{"formula": "gaseous Zr(OiPr)", "case": "name: isopropoxozirconium", "xc": "B2GP-PLYP-D3(BJ)//ωB97X-D3(BJ)", "remark": "spin-contaminated", "electronic energy of the quartet relative to the doublet [eV]": 0.46}
{"formula": "gaseous W(PF3)⁻", "case": "doublet, anion of: (trifluorophosphine)tungsten", "xc": "B2GP-PLYP-D3(BJ)//ωB97X-D3(BJ)", "remark": "a ground state's spin is unsure; spin-contaminated", "electronic energy of the quartet relative to the doublet [eV]": 0.30}
{"formula": "gaseous WF3Cl⁻", "case": "doublet, anion of: chlorotrifluorotungsten", "xc": "r2SCAN-D4//ωB97X-D3(BJ)", "electronic energy of the quartet relative to the doublet [eV]": 0.07}
{"formula": "gaseous Mo(NtBu)Cl2⁻", "case": "doublet, anion of: (tert-butylimido)dichloromolybdenum", "xc": "PBE0-D3(BJ)//ωB97X-D3(BJ)", "remark": "a ground state's spin is unsure", "electronic energy of the quartet relative to the doublet [eV]": -0.05}
{"formula": "gaseous TiMe2⁻", "case": "doublet, anion of: dimethyltitanium", "xc": "PBE0-D3(BJ)//ωB97X-D3(BJ)", "electronic energy of the quartet relative to the doublet [eV]": 0.14}
{"formula": "gaseous Mo(CO)(CNMe)⁻", "case": "doublet, anion of: carbonyl(methyl isocyanide)molybdenum", "xc": "B2GP-PLYP-D3(BJ)//ωB97X-D3(BJ)", "remark": "spin-contaminated", "electronic energy of the quartet relative to the doublet [eV]": 0.55}
{"formula": "gaseous Mo(C4H6)(CO)2⁺", "case": "doublet, cation of: (butadiene)dicarbonylmolybdenum", "xc": "PBE0-D3(BJ)//ωB97X-D3(BJ)", "remark": "a ground state's spin is unsure", "electronic energy of the quartet relative to the doublet [eV]": 0.21}
{"formula": "gaseous IrCp(NH3)⁻", "case": "doublet, rearranged, anion of: ammine(cyclopentadienyl)iridium", "xc": "r2SCAN-D4//ωB97X-D3(BJ)", "electronic energy of the quartet relative to the doublet [eV]": 0.38}
{"formula": "gaseous Rh(NMe2)3⁺", "case": "doublet, cation of: tris(dimethylamido)rhodium", "xc": "ωB97M-V//ωB97X-D3(BJ)", "remark": "a structure keeps a stray imaginary mode", "electronic energy of the quartet relative to the doublet [eV]": 0.48}
{"formula": "gaseous Ti(OtBu)", "case": "name: (tert-butoxo)titanium", "xc": "B2GP-PLYP-D3(BJ)//ωB97X-D3(BJ)", "remark": "a ground state's spin is unsure; spin-contaminated", "electronic energy of the quartet relative to the doublet [eV]": 0.01}
{"formula": "gaseous TaEtCl", "case": "name: chloro(ethyl)tantalum", "xc": "ωB97M-V//ωB97X-D3(BJ)", "remark": "a ground state's spin is unsure", "electronic energy of the quartet relative to the doublet [eV]": 0.21}
{"formula": "gaseous FeCpEt(CO)⁺", "case": "doublet, cation of: carbonyl(cyclopentadienyl)(ethyl)iron", "xc": "PBE0-D3(BJ)//ωB97X-D3(BJ)", "electronic energy of the quartet relative to the doublet [eV]": 0.31}